Computed values

compound	symmetry	theory	remark	result
Li2FeCrS4	P2/m	r2SCAN meta-GGA	-	largest atom-resolved magnetic moment 3.80 Bohr magnetons; net magnetization 0.00 T
Eu2PF2	P-3m1	DFT (PBE)	-	largest atom-resolved magnetic moment 6.43 Bohr magnetons; net magnetization 1.51 T; modulus of the electron spin polarization P(EF) 100 %; min(E_non-FM) − EFM 1 meV per magnetic atom
Gd2Mn2I	Cmcm	r2SCAN+rVV10	-	largest atom-resolved magnetic moment 7.27 Bohr magnetons; net magnetization 0.00 T; modulus of the electron spin polarization P(EF) 0.0 %
MnBO3	R-3	r2SCAN+rVV10	the magnetic order is undecided	largest atom-resolved magnetic moment 4.13 Bohr magnetons; net magnetization 0.26 T; min(E_non-FM) − EFM -5 meV per magnetic atom